According to HSE06+D3(BJ), TaS2 (tantalum disulfide) (#166) (+2.25% shear strain between [11-20] and [0001]) has a computed energy band gap of 0.0 eV. According to DD-r2SCANH, AsNO (#9) (on the lattice of PNO) has a computed energy band gap of 5.4 eV.